DFT results

Q: What does PBEsol give for CuZr₂Sb₃ (P4̄m2) (remark: without LO-TO splitting)?
A: The highest zone-center phonon is 210 cm-1.

Q: What does r2SCAN+D3(BJ)-ATM give for Li₄Te₃S (P1)?
A: The electron effective mass is 0.20 m_e.

Task: estimate the PBEsol result for Ga₂Al₄PNAs₄ (Cm).
Answer: bulk modulus 83 GPa

Task: estimate the PBEsol result for Cd₃AsBr₃ (Pm) (remark: without LO-TO splitting).
Answer: highest zone-center phonon 246 cm-1

Q: What does HISS+SOC give for Zn4S3Te (R3m)?
A: The theoretical band gap is 1.23 eV.

Q: What does OFR2 give for Mg3YPd4 (P4/mmm)?
A: The formation energy is -0.71 eV/atom.

Task: estimate the r²SCAN result for K₂SnSeTe (P2₁/m).
Answer: density 3.401 g/cm³, mean distance to the nearest neighbour 2.942 Å, lattice constant a 9.203 Å, lattice constant b 4.480 Å, lattice constant c 9.787 Å and β of the conventional cell 102.4 °

Q: What does MGGAC give for SnVGe2 (Pmc21) (on the lattice of SnSiGe2)?
A: The theoretical band gap is 0.00 eV.

Task: estimate the PBEsol result for Hf₄ZnAlO₂ (P6̄m2) (remark: doubtful: it relaxed to a cell whose proportions differ from the given one's by over 8%).
Answer: elastic constant C33 212.2 GPa, elastic constant C44 61.22 GPa, Poisson's ratio (Hill average) 0.332, longitudinal speed of sound in a polycrystal 4.449 km/s, transverse speed of sound in a polycrystal 2.229 km/s and elastic Debye temperature 300.4 K

Task: estimate the EAM (force field) result for L12 Pt₃Ag (Pm3̄m) (uniaxially strained by +1.6% along [001]).
Answer: energy relative to the unstrained cell 1.504 meV/atom and uniaxial stress, positive in tension 1.976 GPa

Task: estimate the HSEsol result for RuAl₂ (Fddd) (biaxially strained by +0.5% in the (100) plane).
Answer: volume 13.5 Å³/atom

Q: What does PBEsol give for Mo₂TaNbC₄ (Pmmm)?
A: The volume is 10.6 Å³/atom.